* monoclinic KCuSeBr6 (C2): r2SCAN+rVV10 shifted to the HSE06 gap theoretical energy difference ΔE (absorption onset minus band gap) 0.04 eV, optical absorption edge at 10 μm⁻¹ (direct transitions only) 2.00 eV, absorption coefficient at 589 nm from direct transitions 30 per μm, maximum theoretical PV efficiency for a 0.5-micrometer-thick absorber (direct absorption only) 23.9 %